DFT results

At the transition-state theory on PBEsol with r2SCAN+rVV10's prefactor level, Hf_1 on Au(111) (remark: the same calculation in r2SCAN+rVV10 missed its lab check on barriers; the adatom is metastable, as it's lower once it enters or rearranges the surface; the prefactor is assumed, and may be tenfold off) shows an exchange frequency per pathway with a surface atom at 25 °C of 4.3e+06 s⁻¹, an exchange frequency per pathway with a surface atom at 100 °C of 6.3e+07 s⁻¹, an exchange frequency per pathway with a surface atom at 250 °C of 1.3e+09 s⁻¹ and an exchange frequency per pathway with a surface atom at 400 °C of 7.4e+09 s⁻¹.
At the r2SCAN with semicore states level, a Ga atom (bonded to 4 O at 1.81 to 1.89 Å) in amorphous mixed oxide of indium, gallium and zinc in the atomic proportions 1:3:2 (defect-free, quenched sample 6) (remark: such values missed their lab check; a learned potential made the glass) shows a nuclear quadrupole coupling constant C_Q of ⁷¹Ga of 12.1 MHz.